Calculated properties

Ca2N in R-3m, no. 166, (11-20)-oriented surface, 3.6 Å film / PBE / average nearest-neighbour interatomic distance 2.203 angstrom / separation of the film's two opposite outermost atomic planes 1.900 angstrom / minimum atomic pair distance r_min 2.203 angstrom
beta-InSe, Se(i)^{0}, under -4.5% of biaxial strain in the (0001) plane, 32-atom cell / PBE+D3(BJ) / maximum change in position of a host atom 1.025 angstrom
AgCl5Li4 in I4/mmm, no. 139 / PBEsol / conduction-band effective mass 0.50 m_0
GaInS3 in R32, no. 155, (10-10)-oriented surface, 3.7 Å film / PBEsol / average nearest-neighbour interatomic distance 2.359 angstrom / separation of the film's two opposite outermost atomic planes 2.801 angstrom / minimum atomic pair distance r_min 2.273 angstrom
MoNbPd2Si2 in Pmn2_1, no. 31, V(Si)^{0} (next to 2 Mo, 3 Nb and 4 Pd), 24-atom cell / PBE / average outward displacement of the defect's nearest neighbors -0.066 angstrom / maximum change in position of a host atom 0.190 angstrom
CdO2Zn in Pmn2_1, no. 31, (100)-oriented surface, 8.5 Å film / PBEsol+D3(BJ) / surface formation energy 1.4 J/m2
Ge11Si3Sn2 in Pm, no. 6 / PBEsol / formation energy referenced to the Pm phases of Sn5Ge11 and Si5Ge11 20.35 meV/atom
AlAsInP in Pmn2_1, no. 31 / PBE / V/N 25 Å³/atom
FeRbS2 in C2/c, no. 15, (001)-oriented surface, 7.2 Å film / PBEsol / surface formation energy 0.6 J/m2
HfN3Ti2 in P-3m1, no. 164, B(i)^{0}, 24-atom cell / LDA / density of states within about 0.4 eV of the Fermi energy 0.376 states/eV per atom
α-cristobalite O2Si in P4_12_12, no. 92, (001)-oriented surface, 7.1 Å film / TPSS / electron affinity 4.1 eV; vs lab value: O2Si (amorphous): electron affinity = 0.9 eV (298 K)
GeSi3 in C2, no. 5 / PET-OMat-S (machine-learned potential) / V/N 19 Å³/atom
C2GeN8Si3 in Pm, no. 6 / LDA (remark: doubtful: the cell and its end members may not have kept one structure) / formation energy referenced to the Pm phases of Ge3Si3N8 and C3Si3N8 -32.85 meV/atom
γ-CuTi, (100)-oriented surface, 9.4 Å film / PBE / average nearest-neighbour interatomic distance 2.581 angstrom / separation of the film's two opposite outermost atomic planes 7.742 angstrom / minimum atomic pair distance r_min 2.548 angstrom
Sn3SiO8 in Pmmm / r2SCAN (remark: doubtful: it includes the strain energy of another functional's geometry) / E_f -2.0 eV per atom
Al6TiW in C2/m, no. 12, (010)-oriented surface, 7.6 Å film / PBE / WF 4.4 eV